- amorphous SiO2 structure of typical density obtained via bond-switching moves, reaction Si-O + HCl → Si-Cl + H-O of one molecule with one Si-O bond, transition state for one 1.64 Å Si–O bond chosen for a low TS energy, attacked Si bonded to 4 O, leaving O bonded to 2 Si with a bond angle of 113°: r2SCAN+rVV10 (remark: the glass is a bond-switching model) QTAIM charge of the attacked Si center 3.22 e, leaving O Bader charge -1.56 e, QTAIM charge of the molecule's Cl atom -0.69 e, QTAIM charge of the transferred H atom 0.63 e
- gaseous Fe(OAc)3, name: tris(acetato)iron: r2SCAN-D4//ωB97X-D3(BJ) (remark: not checked against measurements) VIE 8.88 eV, adiabatic IE 8.26 eV, electron affinity at the fixed neutral geometry 1.44 eV, EA (adiabatic) 1.94 eV, vertical detachment energy of the anion 2.63 eV
- reaction Ir(cod)(Cp)* → Ir(cyclo[CCH2CH2CHCHCH2CH2CH])(Cp)* + H* on Ir(111) precovered with 1.2 (Cp) per nm², 1.61 nm² cell, cod: 1,5-cyclooctadiene: optB88-vdW//rev-vdW-DF2 (remark: the same calculation in rev-vdW-DF2 missed its lab check on clean surfaces' barriers; it binds differently on the clean surface) change in apparent activation energy relative to the clean surface, both measured from the gas phase 0.22 eV
- hydroxylated wurtzite ZnO(0001), with 5.6 bridging OH per nm², surface Zn atom (bonded to 4 O; 1.3 Å below the adsorbate-free surface's top heavy atom) beside the adsorbed product of the step OH* + H2O2 → OOH* + H2O, coverage 0.92 per nm²: r2SCAN on r2SCAN+rVV10 geometries (remark: the slab has an unscreened polarization field; the product may have lower forms) ground-state Bader charge of Zn 1.29 e, Bader charge of Zn with the core hole (hole charge included) 1.85 e
- monoclinic hafnium(IV) oxide [P2_1/c], Nb_Hf-Al_Hf complex, charge -1, spin 1/2, about C1 symmetry, nucleus: Hf with 7 O at 2.04 to 2.26 Å, 3.47 Å from the atom with the most spin: HSE06 (remark: hardly checked against measurements for such a metal; the isotropic part lacks core polarization) smallest-magnitude principal value of the ¹⁷⁷Hf hyperfine tensor 5.61 MHz, intermediate-magnitude principal value of the ¹⁷⁷Hf hyperfine tensor 5.96 MHz, largest-magnitude principal value of the ¹⁷⁷Hf hyperfine tensor 6.23 MHz
- CuAu-I ordered InGaAs2 [P-4m2], Cu on Ga's site, net spin 1 μB at charge -1 and 0 μB at charge -2: DD-r2SCAN configuration coordinate displacement ΔQ for the -1/-2 transition 2.13 amu^½ Å, max. atomic displacement, -1/-2 0.07 Å
- first transition state in the aqueous cleavage of the Si-Si bond of SiHF-Si on an edge of a ten-atom cage cut from silicon and capped with H, as on a (100) face (a cluster model of silicon) by HF2⁻ with NH4⁺, 3 further explicit waters, etchant at 1 mol/L, its parts already together, associative path; at this point: Si-F forms and H transfer: B3LYP-D4/C-PCM Si(central)–Si(leaving) bond length 2.348 Å, imag. freq. (abs. value) 80 cm-1, length of the forming Si–F bond 2.217 Å, angle between the forming bond and the leaving-group bond 85 deg
- gaseous SiHClI, name: chloroiodosilyl radical: binary-encounter-Bethe (BEB) theory on G0W0 levels//ωB97X-D3(BJ) (remark: not checked against measurements) electron-impact ionization rate constant (Maxwellian EEDF, Te = 2 eV) 5.3e-16 m³/s, electron-impact ionization rate constant (Maxwellian EEDF, Te = 3 eV) 4e-15 m³/s, electron-impact ionization rate constant (Maxwellian EEDF, Te = 5 eV) 2.3e-14 m³/s, electron-impact ionization rate constant (Maxwellian EEDF, Te = 10 eV) 1.1e-13 m³/s
- pristine Ru(0001) slab, band of the rock of CH3 bonded to N (mixed with the antisymmetric N-C stretch of CH3 bonded to N; the 3rd highest in wavenumber of 3 such; 2 modes per cell) at the reacting site after the step SiMe3* → SiMe2* + Me* (earlier: SiMe3(NMe2) dissociates at its bond to NMe2), computational cell 1.0 nm² in area: r2SCAN+rVV10 (remark: the product may have lower forms) share of the assigned vibration in the band 70 %
- amorphous InGaZnO_x (In/Ga/Zn molar ratio 3/2/1), Ga atom (bonded to 4 O; 3.56 Å from the defect) at an O vacancy (charge +2; the missing O was bonded to 1 In and 2 Ga; nearest metals In at 2.3 Å, Ga at 2.3 Å, Ga at 2.4 Å, In at 2.9 Å and In at 3.4 Å): HSE06 on r2SCAN geometries (remark: such values missed their lab check; a learned potential made the glass; includes a lasting rearrangement of the glass) ⁷¹Ga quadrupolar coupling constant C_Q -18.2 MHz
- (Na, Sc) co-doped layered hexagonal ZnO with 8.33% Na and 8.33% Sc on the cation sites, layers held flat, fully relaxed, single Zn40Na4Sc4O48 SQS: HSE06 on r2SCAN+rVV10 geometries (remark: this method missed its lab check) computed bandgap energy (counting any defect levels) 2.7 eV
- bare Mo(110), ordered monolayer of the alcohol C4H10O (R-OH → RO* + ½ H2, R = butyl), 3.58 molecules per nm², 1 per cell: BEEF-vdW on rev-vdW-DF2 geometries (remark: not checked against measurements) ΔE_rxn per molecule (vs uncoated surface + gas, negative if favourable) -1.65 eV, work function of the bare surface 4.79 eV
- gaseous Ti(SiMe3)Cl3, name: trichloro(trimethylsilyl)titanium: binary-encounter-Bethe (BEB) theory on G0W0 levels//ωB97X-D3(BJ) (remark: not checked against measurements) total electron impact ionisation cross-section at 10 eV 0.142 Å², total electron impact ionisation cross-section at 12 eV 0.584 Å², total electron impact ionisation cross-section at 15 eV 3.83 Å², total electron impact ionisation cross-section at 20 eV 10.6 Å², total electron impact ionisation cross-section at 30 eV 19.3 Å², total electron impact ionisation cross-section at 50 eV 25.9 Å²
- gas-phase dissociative ionization e⁻ + RuH(iPr-amd)(CO)2 → RuH(iPr-amd)(CO) + CO⁺ + 2 e⁻, iPr-amd: N,N'-diisopropylacetamidinato: B2GP-PLYP-D3(BJ)//ωB97X-D3(BJ) (remark: not checked against measurements) thermochemical reaction threshold ΔE(0 K) 16.51 eV
- second transition state in the aqueous cleavage of the Si-O bond of Si(CH2NH2)(OH)2-OSiH3 (a cluster model of a low-k film or a silane's monolayer) by H3PO4, 3 further explicit waters, etchant at 1 mol/L, associative path; at this point: Si-O breaks and H transfer: B3LYP-D4/C-PCM Si-O bond distance (bond to the leaving group) 1.943 Å, imag. freq. (abs. value) 380 cm-1
- a-Al2O3 surface at a coverage of 7.2 OH/nm², band of the bend of OH bonded to Al (mixed with the Al-O stretch of O bonded to two Al and Hf; one mode per cell) at the reacting site after the step O-H* + HfCl4 → O-HfCl3* + HCl, computational cell 1.1 nm² in area: GGA-PBEsol (remark: not checked against measurements; one small patch, and a learned potential made the glass; other bonds also changed, which the equation doesn't show; the product may have lower forms; rough, from few k-points) total in-plane IR intensity per cell (both components added) 35 km/mol
- Si2N2O [Cmc21], P on Si's site, net spin 1 μB at charge 0 and 0 μB at charge -1: HSE06 (remark: one charge is never the lowest (negative U); it has rearranged away from the named sites; one vibration describes it poorly; such barriers missed their lab check, and real ones can be far lower) ΔEb for electron capture, q = 0 (classical, from potential energy curves along the configuration coordinate) 0.07 eV, nonradiative electron capture barrier in the Marcus approximation, charge state 0 before capture 0.00 eV
- one Bi atom on free-standing monolayer 1H-MoTe2 with O in place of one Te of the upper face: rev-vdW-DF2 on r2SCAN+rVV10 geometries (remark: not checked against measurements; assumes that the spin changes freely) ΔE‡ for downward passage through the sheet, relative to the landing site on the upper face 2.90 eV, Eb(bottom→top) through the sheet, referenced to the landing site 2.71 eV
- Zn2SnO4 (P4122) with a 6.25% W fraction on the Sn sublattice (7.7×10²⁰ cm⁻³), periodic charge-neutral doping, pristine r2SCAN lattice constants, SOC not included: r²SCAN (remark: not checked against measurements; dopant states pin the Fermi level, so the carrier count is an estimate) band center of the minority-spin W d impurity band in the conduction band relative to E_VBM 3.59 eV, bottom of the W d level in the conduction band in the minority-spin channel, referenced to the valence band maximum 3.37 eV, E_top of the minority-spin W d conduction-band level − E_VBM 3.94 eV, minority-spin W d-level occupancy in the CB 0.0 %, W character of the minority-spin W d resonance in the conduction band 62 %
- product-side complex on the gas-phase ligand-exchange pathway from WH(O)2Cl + SiH4 to WH2(O)2 + SiH3Cl, multiplicity = 1: ωB97X-D3(BJ) tungsten–chlorine distance for the bond that the reaction cleaves 2.69 Å, Mayer bond index of the W-Cl bond that the reaction cleaves 0.32, silicon–hydrogen distance for the bond that the reaction cleaves 2.63 Å, Mayer bond index of the Si-H bond that the reaction cleaves 0.03, W–H separation for the bond created by the reaction 1.74 Å, Mayer bond order of the W–H bond formed in the reaction 0.92
- Ni(PF3)4 on Al/Ni-terminated NiAl(110) in the presence of preadsorbed hydrogen (11.0 × 10¹⁴ atoms/cm²), slab area 1.64 × 10⁻¹⁴ cm² per cell: rev-vdW-DF2 (remark: this method missed its lab check on clean surfaces) adsorbate binding energy (negative = attractive) -0.53 eV, coverage-induced change in adsorption energy from the clean surface (positive if weaker) -0.08 eV
- Cr adatom on a free-standing 1H-MoS2 monolayer with a single top-side S vacancy, biaxially stretched by 6%: rev-vdW-DF2 on r2SCAN+rVV10 geometries (remark: not checked against measurements; from below, a trap on the path costs more to leave; this method shows no barrier at that structure) Eb(bottom→top) through the sheet, referenced to the landing site -0.04 eV
- an adatom of Zn on free-standing monolayer 2H-WS2: dielectric-dependent range-separated hybrid r2SCAN (remark: such values missed their lab check) ε(+1/0) − Ev 0.48 eV, Ec − ε(+1/0) 2.45 eV, (+1/0) charge transition level relative to the vacuum level -5.95 eV
- amorphous In-Ga-Zn oxide (In:Ga:Zn = 2:3:1), O atom (bonded to 1 In and 2 Ga at 1.85 to 2.22 Å), defect-free, quenched sample 8: HSE06 on r2SCAN geometries (remark: such values missed their lab check; a learned potential made the glass) ¹⁷O C_Q 4.79 MHz